Relaxed structures from a DFT study of Ni on Ga's site at the As core of the 90° Shockley partial in GaAs (F-43m)

They can include metastable forms and reference structures, such as a clean host or a free molecule. Learned potentials proposed many of the starting structures, and made any amorphous part.

The defect in the dipole's cell (As288Ga287Ni, charge -3), relaxed in r2SCAN:
576
Lattice="19.6274 -19.6999 0.0151 21.968 19.6999 -0.0305 0 0 16.0337" pbc="T T T"
Ga 22.711 -15.995 0.009
As 22.618 -13.537 0.007
Ga 17.979 -12.722 0.009
As 10.975 -10.26 0.019
As 17.961 -10.258 0.008
As 24.88 -10.228 0.001
Ga 20.28 -9.438 0.007
As 20.321 -6.979 0.009
As 27.214 -6.972 0
Ga 22.639 -6.151 0.006
Ga 29.519 -6.151 0.014
Ga 8.595 -6.115 0.016
Ga 15.699 -6.143 0.002
As 8.502 -3.656 0.016
As 15.828 -3.685 -0.002
As 22.76 -3.695 0.009
As 29.592 -3.705 0.001
Ga 3.808 -2.864 0.012
Ga 18.19 -2.872 0.005
Ga 25.082 -2.856 -0.003
As 18.528 -0.428 0.005
Ga 1.104 0.413 0.019
Ga 20.852 0.415 -0.007
As 28.161 2.84 -0.014
As 21.142 2.864 0.002
As 14.357 3.003 -0.007
Ga 30.589 3.594 0.017
Ga 16.641 3.749 0.003
Ga 23.48 3.696 0
Ga 37.704 3.684 -0.019
As 30.586 6.1 0.025
As 16.711 6.184 0.006
As 23.586 6.156 0
Ga 32.923 6.94 -0.014
Ga 19.007 6.987 -0.001
Ga 25.921 6.969 0.003
As 12.132 9.422 -0.015
As 19.026 9.432 0
As 25.949 9.434 -0.002
Ga 14.43 10.219 0.022
Ga 21.323 10.261 -0.007
Ga 28.275 10.26 0.007
As 21.282 12.715 -0.013
As 28.246 12.727 -0.008
Ga 16.686 13.468 -0.01
Ga 23.583 13.542 -0.015
As 23.475 15.997 -0.025
Ga 18.845 16.797 -0.025
As 3.449 -0.413 0.078
Ga 7.906 0.402 0.057
As 14.402 12.65 0.056
Ga 31.902 -2.886 0.165
Ga 13.884 0.62 0.273
As 32.496 -0.483 0.497
Ga 11.64 0.613 1.304
As 34.714 -0.619 1.762
Ga 12.176 -6.051 1.943
As 12.239 -3.567 1.853
As 28.784 -0.453 1.943
As 10.965 2.936 1.896
Ga 8.701 7.023 1.946
As 16.966 -16.826 2.001
Ga 19.265 -15.993 2.012
As 19.16 -13.538 2.01
As 26.043 -13.5 1.989
Ga 14.452 -12.76 2.009
Ga 21.465 -12.716 2.009
As 14.459 -10.27 2.007
As 21.436 -10.26 2.008
As 28.307 -10.247 1.989
Ga 30.616 -9.485 1.999
Ga 9.815 -9.393 2.026
Ga 16.791 -9.44 2.014
Ga 23.739 -9.427 2.008
As 30.608 -7.063 2.003
As 16.836 -6.969 2.021
As 23.773 -6.977 2.008
As 9.827 -6.897 2.016
Ga 19.173 -6.156 2.015
Ga 26.081 -6.158 2
As 5.026 -3.667 2.024
As 19.3 -3.696 2.024
As 26.179 -3.708 1.999
Ga 35.109 -3.018 2.001
Ga 21.64 -2.862 2.011
Ga 28.49 -2.903 1.998
Ga 14.682 -2.809 1.982
As 21.938 -0.413 2.012
Ga 17.498 0.407 2.037
Ga 24.287 0.421 1.967
Ga 39.267 0.418 1.959
As 4.233 2.875 1.998
As 17.716 2.864 2.007
As 24.628 2.869 2.004
Ga 34.122 3.536 1.983
Ga 20.022 3.691 2.009
Ga 27.011 3.662 1.999
Ga 6.486 3.759 1.96
Ga 13.208 3.825 1.97
As 20.131 6.148 2.004
As 27.086 6.137 2.007
As 34.09 6.055 1.984
As 13.268 6.243 2.001
Ga 29.439 6.941 2.031
Ga 15.574 6.987 2.01
Ga 22.442 6.98 2.005
As 15.581 9.42 2.021
As 22.475 9.44 2
As 29.46 9.435 2.014
Ga 17.873 10.238 2.006
Ga 24.791 10.268 2.001
As 17.835 12.679 2.002
As 24.763 12.731 1.993
Ga 20.116 13.522 1.993
Ga 27.08 13.571 1.999
As 20.01 15.972 1.978
Ga 22.284 16.815 1.977
As 21.961 19.271 1.982
Ga 32.89 -6.259 2.094
Ga 7.345 -2.788 2.063
As 15.206 -0.399 2.063
Ga 4.647 0.426 2.064
As 31.69 2.754 2.095
As 32.847 -3.835 2.19
As 7.032 -0.334 2.203
Ga 31.108 0.322 2.336
As 11.751 -0.358 3.634
Ga 35.706 0.392 3.839
Ga 11.189 -2.748 3.913
As 38.098 -0.432 3.919
Ga 27.674 0.392 3.918
Ga 9.853 3.81 3.925
As 9.843 6.241 3.942
As 20.431 -16.825 4.015
Ga 22.721 -15.994 4.02
As 15.667 -13.552 4.01
As 22.613 -13.543 4.014
Ga 17.986 -12.725 4.013
Ga 24.904 -12.715 4.008
As 10.978 -10.269 4.023
As 17.966 -10.263 4.013
As 24.865 -10.27 4.009
Ga 27.161 -9.464 3.999
Ga 13.298 -9.395 4.003
Ga 20.285 -9.442 4.012
As 20.328 -6.984 4.013
As 27.162 -7.034 4.007
As 13.32 -6.902 3.983
Ga 29.473 -6.309 4.008
Ga 22.644 -6.15 4.01
Ga 15.676 -6.113 4.023
Ga 8.673 -6.001 4.026
As 29.462 -3.9 3.999
As 36.242 -3.776 4.018
As 22.767 -3.697 4.01
As 15.774 -3.645 4.034
As 8.699 -3.491 4.031
Ga 3.785 -2.875 4.017
Ga 18.158 -2.853 4.026
Ga 25.089 -2.87 4.002
As 3.444 -0.419 4.016
As 25.355 -0.419 3.99
Ga 1.123 0.419 3.993
Ga 14.049 0.397 4.05
Ga 20.854 0.416 4.045
As 28.152 2.826 4.028
As 35.405 2.841 3.978
As 14.281 2.872 3.959
As 21.151 2.867 4.014
As 7.569 3.004 3.99
Ga 16.579 3.68 4.004
Ga 23.488 3.698 4.007
Ga 37.733 3.683 3.97
As 16.682 6.134 4.01
As 23.597 6.162 4.007
Ga 32.937 6.929 3.997
Ga 12.135 7.028 4.003
Ga 18.984 6.955 4.007
Ga 25.932 6.983 4.006
As 19.015 9.406 4.005
As 12.128 9.453 4.008
As 25.971 9.457 4.003
Ga 14.438 10.208 4.029
Ga 21.312 10.246 4.004
Ga 28.302 10.303 4.008
As 21.276 12.701 3.996
As 28.306 12.79 3.998
Ga 16.69 13.482 4.012
Ga 23.574 13.531 3.994
As 23.46 15.986 3.983
Ga 18.852 16.817 3.974
As 18.506 -0.409 4.09
Ga 30.587 3.587 4.101
As 30.593 6.087 4.062
As 14.419 12.634 4.058
Ga 31.682 -3.024 4.207
Ga 8.069 0.615 4.29
As 31.158 -0.629 4.706
Ga 10.306 0.605 5.328
As 28.872 -0.607 5.798
As 34.805 -0.481 5.903
Ga 39.255 0.413 5.929
As 10.936 2.929 5.907
As 16.95 -16.83 6.013
Ga 19.258 -16.002 6.019
As 19.153 -13.543 6.021
As 26.04 -13.498 6.027
Ga 14.497 -12.716 6.017
Ga 21.46 -12.723 6.021
As 21.429 -10.266 6.02
As 28.308 -10.251 6.004
As 14.479 -10.241 6.005
Ga 30.611 -9.467 6.03
Ga 9.817 -9.4 6.028
Ga 16.809 -9.429 6.016
Ga 23.732 -9.437 6.013
As 16.853 -6.967 6.012
As 23.76 -6.989 6.017
As 30.605 -7.042 6.038
As 9.826 -6.903 6.028
Ga 19.188 -6.154 6.017
Ga 26.068 -6.19 6.016
Ga 12.172 -6.055 6.008
As 5 -3.696 6.013
As 19.32 -3.699 6.015
As 26.138 -3.747 6.019
As 12.225 -3.565 6.006
Ga 28.444 -3.008 5.995
Ga 21.662 -2.865 6.018
Ga 35.082 -2.943 6.001
Ga 7.305 -2.808 6.013
As 21.991 -0.419 6.029
Ga 24.322 0.429 6.018
As 4.227 2.88 6.014
As 17.691 2.862 6.016
As 24.626 2.878 6.018
Ga 13.228 3.72 5.972
Ga 20.012 3.682 6.012
Ga 26.995 3.684 6.012
Ga 34.229 3.665 6.026
Ga 6.491 3.762 6.02
As 20.123 6.142 6.012
As 34.147 6.138 6.006
As 13.253 6.169 5.992
As 27.081 6.153 6.017
Ga 8.705 7.012 5.965
Ga 15.555 6.959 6.013
Ga 22.437 6.972 6.009
Ga 29.429 6.963 6.041
As 15.576 9.397 6.027
As 22.471 9.431 6.007
As 29.456 9.447 6.018
Ga 17.871 10.217 6.008
Ga 24.787 10.255 6.005
As 17.844 12.66 6.002
As 24.753 12.715 5.998
Ga 20.119 13.527 5.997
Ga 27.067 13.55 5.995
As 20.013 15.983 5.982
Ga 22.291 16.824 5.987
As 21.984 19.284 5.968
Ga 32.905 -6.28 6.078
As 32.868 -3.854 6.143
Ga 14.636 -2.782 6.06
As 6.749 -0.397 6.094
Ga 4.469 0.416 6.054
Ga 17.312 0.417 6.082
As 31.904 2.803 6.132
As 14.919 -0.331 6.203
Ga 32.557 0.405 6.41
As 10.197 -0.384 7.637
Ga 10.812 -2.773 7.913
Ga 35.92 0.371 7.886
Ga 9.868 3.779 7.927
As 20.422 -16.826 8.028
Ga 22.712 -15.995 8.028
As 15.67 -13.54 8.028
As 22.618 -13.537 8.026
Ga 17.988 -12.717 8.029
Ga 24.9 -12.672 8.019
As 10.978 -10.258 8.037
As 17.965 -10.253 8.026
As 24.878 -10.23 8.019
Ga 13.309 -9.422 8.015
Ga 20.285 -9.435 8.025
Ga 27.184 -9.422 8.008
As 20.326 -6.976 8.027
As 27.208 -6.979 8.022
As 13.352 -6.945 7.991
Ga 29.516 -6.179 8.041
Ga 8.595 -6.116 8.033
Ga 15.701 -6.142 8.019
Ga 22.647 -6.148 8.026
As 36.238 -3.8 7.986
As 8.502 -3.657 8.033
As 15.83 -3.685 8.015
As 22.774 -3.69 8.027
As 29.569 -3.729 8.042
Ga 3.811 -2.863 8.03
Ga 18.191 -2.87 8.022
Ga 25.103 -2.858 8.028
As 18.53 -0.426 8.022
As 25.514 -0.418 7.966
As 38.23 -0.44 7.965
Ga 1.109 0.415 8.039
Ga 20.855 0.416 8.01
Ga 27.93 0.399 7.958
As 28.194 2.85 7.998
As 35.432 2.814 8.021
As 7.625 2.884 8
As 21.143 2.866 8.018
As 14.355 3.003 8.01
Ga 23.48 3.699 8.019
Ga 37.738 3.695 8.005
Ga 16.638 3.752 8.02
As 30.6 6.099 8.04
As 9.837 6.212 7.964
As 16.708 6.186 8.023
As 23.585 6.157 8.017
Ga 32.937 6.944 8.018
Ga 12.135 6.993 7.995
Ga 19.006 6.987 8.016
Ga 25.92 6.968 8.023
As 12.13 9.422 8.008
As 19.026 9.431 8.017
As 25.949 9.434 8.015
Ga 14.435 10.203 8.032
Ga 21.323 10.261 8.01
Ga 28.276 10.26 8.024
As 21.284 12.715 8.003
As 28.246 12.727 8.008
Ga 16.691 13.463 7.997
Ga 23.584 13.542 8.002
As 23.478 15.997 7.992
Ga 18.853 16.796 7.988
As 3.452 -0.412 8.095
Ga 7.906 0.402 8.074
Ga 30.607 3.603 8.104
As 14.411 12.632 8.064
Ga 31.892 -3.012 8.213
Ga 13.881 0.621 8.291
As 32.428 -0.62 8.691
Ga 11.638 0.614 9.322
As 34.708 -0.63 9.754
As 12.239 -3.567 9.869
As 10.964 2.936 9.914
As 16.965 -16.826 10.033
Ga 19.266 -15.993 10.034
As 19.161 -13.537 10.031
As 26.042 -13.499 10.007
Ga 14.456 -12.758 10.036
Ga 21.466 -12.715 10.028
As 14.461 -10.269 10.027
As 21.438 -10.259 10.027
As 28.305 -10.247 10.009
Ga 30.612 -9.482 10.024
Ga 9.816 -9.395 10.047
Ga 16.793 -9.439 10.033
Ga 23.741 -9.424 10.028
As 30.606 -7.059 10.037
As 16.838 -6.968 10.038
As 23.778 -6.974 10.028
As 9.828 -6.898 10.032
Ga 19.176 -6.154 10.033
Ga 26.087 -6.154 10.028
Ga 12.176 -6.051 9.961
As 5.025 -3.667 10.042
As 19.306 -3.694 10.038
As 26.193 -3.704 10.031
Ga 35.107 -3.046 10.003
Ga 21.648 -2.86 10.028
Ga 14.682 -2.809 9.998
As 28.838 -0.457 10.031
As 21.967 -0.413 10.012
Ga 24.332 0.418 9.974
Ga 39.268 0.418 9.995
As 4.233 2.875 10.017
As 17.715 2.867 10.023
As 24.64 2.868 10.011
Ga 34.124 3.545 10.034
Ga 20.022 3.693 10.025
Ga 27.025 3.654 10.036
Ga 6.486 3.76 9.979
Ga 13.207 3.825 9.988
As 20.13 6.149 10.021
As 27.091 6.132 10.02
As 34.095 6.061 10.015
As 13.267 6.243 10.02
Ga 8.7 7.024 9.965
Ga 15.574 6.988 10.028
Ga 22.441 6.981 10.022
As 15.58 9.42 10.04
As 22.474 9.44 10.017
As 29.461 9.431 10.026
Ga 17.872 10.237 10.02
Ga 24.79 10.268 10.018
As 17.835 12.679 10.014
As 24.762 12.731 10.01
Ga 20.116 13.521 10.007
Ga 27.079 13.571 10.015
As 20.01 15.971 9.994
Ga 22.284 16.814 9.993
As 21.962 19.271 9.998
Ga 32.905 -6.305 10.108
Ga 28.509 -2.902 10.066
Ga 7.344 -2.789 10.08
As 15.206 -0.398 10.079
Ga 4.648 0.426 10.083
Ga 17.498 0.409 10.052
As 31.703 2.763 10.149
Ga 29.443 6.936 10.058
As 32.871 -3.898 10.222
As 7.033 -0.334 10.22
Ga 31.139 0.342 10.539
As 11.751 -0.359 11.651
Ga 11.189 -2.748 11.93
As 38.078 -0.441 11.931
Ga 35.651 0.361 11.94
Ga 9.853 3.81 11.943
As 20.432 -16.825 12.035
Ga 22.721 -15.992 12.038
As 15.658 -13.563 12.035
As 22.616 -13.539 12.032
Ga 17.976 -12.732 12.033
Ga 24.907 -12.708 12.026
As 10.978 -10.269 12.043
As 17.963 -10.268 12.032
As 24.874 -10.26 12.028
Ga 13.296 -9.395 12.024
Ga 20.282 -9.444 12.03
Ga 27.171 -9.443 12.019
As 20.327 -6.986 12.03
As 27.186 -7.008 12.029
As 13.321 -6.901 12
Ga 29.493 -6.234 12.039
Ga 15.676 -6.112 12.04
Ga 22.643 -6.15 12.029
Ga 8.673 -6.001 12.043
As 36.243 -3.782 12.031
As 22.768 -3.697 12.027
As 15.775 -3.644 12.049
As 8.699 -3.491 12.047
Ga 3.782 -2.876 12.034
Ga 18.159 -2.852 12.039
Ga 25.09 -2.866 12.032
As 3.443 -0.42 12.033
As 25.363 -0.42 12.003
Ga 1.122 0.418 12.012
Ga 20.867 0.414 12.047
Ga 27.692 0.375 12.027
As 35.375 2.817 12.024
As 14.281 2.872 11.975
As 21.154 2.866 12.025
As 7.569 3.003 12.008
Ga 16.579 3.683 12.021
Ga 23.494 3.693 12.021
Ga 37.702 3.668 12
As 16.681 6.137 12.029
As 9.843 6.24 11.96
As 23.6 6.159 12.02
Ga 32.93 6.926 12.035
Ga 12.134 7.029 12.021
Ga 18.983 6.958 12.024
Ga 25.935 6.98 12.022
As 19.012 9.409 12.022
As 12.128 9.453 12.028
As 25.972 9.455 12.017
Ga 21.31 10.247 12.021
Ga 28.303 10.301 12.023
As 21.272 12.702 12.013
As 28.306 12.788 12.013
Ga 16.688 13.481 12.023
Ga 23.572 13.531 12.011
As 23.457 15.985 12.001
Ga 18.85 16.815 11.991
As 29.541 -3.819 12.058
As 18.515 -0.409 12.097
Ga 14.05 0.397 12.066
As 28.159 2.821 12.051
As 30.59 6.085 12.079
Ga 14.439 10.207 12.053
As 14.42 12.627 12.09
Ga 31.779 -2.87 12.198
Ga 30.604 3.582 12.2
Ga 8.069 0.614 12.307
As 31.488 -0.492 12.84
Ga 10.307 0.605 13.345
As 28.896 -0.541 13.904
As 34.696 -0.538 13.944
Ga 39.24 0.401 13.945
As 10.937 2.929 13.923
As 16.94 -16.839 14.032
Ga 19.246 -16.007 14.036
As 19.15 -13.548 14.038
As 26.041 -13.497 14.044
Ga 14.467 -12.731 14.035
Ga 21.457 -12.725 14.038
As 14.473 -10.251 14.022
As 21.428 -10.268 14.037
As 28.309 -10.248 14.021
Ga 30.609 -9.457 14.045
Ga 9.816 -9.397 14.045
Ga 16.801 -9.434 14.033
Ga 23.73 -9.435 14.029
As 16.849 -6.971 14.028
As 23.76 -6.989 14.034
As 9.826 -6.901 14.044
Ga 19.183 -6.156 14.033
Ga 26.066 -6.177 14.032
Ga 12.172 -6.053 14.024
As 4.999 -3.698 14.029
As 19.314 -3.701 14.029
As 26.151 -3.741 14.038
As 12.226 -3.564 14.023
Ga 21.654 -2.867 14.032
Ga 28.436 -2.908 14.02
Ga 35.091 -2.947 14.023
Ga 7.304 -2.809 14.03
As 21.979 -0.421 14.04
Ga 24.307 0.424 14.027
As 4.228 2.88 14.03
As 17.694 2.862 14.031
As 24.623 2.874 14.031
Ga 13.229 3.719 13.989
Ga 20.016 3.681 14.026
Ga 26.992 3.683 14.029
Ga 6.491 3.763 14.036
As 20.125 6.141 14.028
As 34.127 6.096 14.028
As 13.255 6.168 14.009
As 27.081 6.154 14.033
Ga 8.705 7.015 13.981
Ga 15.555 6.963 14.035
Ga 22.44 6.969 14.024
As 22.471 9.429 14.022
As 29.454 9.452 14.034
Ga 17.869 10.223 14.027
Ga 24.788 10.253 14.021
As 17.837 12.664 14.022
As 24.752 12.714 14.014
Ga 20.114 13.526 14.015
Ga 27.066 13.547 14.011
As 20.007 15.979 14.002
Ga 22.283 16.823 14.004
As 21.977 19.283 13.982
As 30.606 -7.034 14.054
Ga 32.897 -6.25 14.102
Ga 14.637 -2.781 14.076
As 6.749 -0.398 14.11
Ga 4.468 0.416 14.071
Ga 17.319 0.417 14.093
Ga 34.103 3.584 14.053
Ga 29.429 6.969 14.058
As 15.574 9.401 14.053
As 32.868 -3.84 14.155
As 14.924 -0.33 14.217
As 31.826 2.637 14.159
Ni 32.709 0.471 14.444
As 10.197 -0.384 15.653
Ga 10.813 -2.772 15.93
Ga 35.881 0.338 15.876
Ga 27.819 0.39 15.904
Ga 9.868 3.779 15.943
As 20.422 -16.827 16.041
As 15.662 -13.548 16.039
Ga 24.9 -12.671 16.035
Ga 13.304 -9.424 16.029
Ga 27.185 -9.415 16.024
As 13.351 -6.946 16.007
As 36.233 -3.804 16.019
As 25.437 -0.416 16.01
As 38.215 -0.447 15.978
As 35.409 2.786 16.014
As 7.625 2.884 16.016
As 9.838 6.212 15.979
Ga 12.136 6.993 16.01
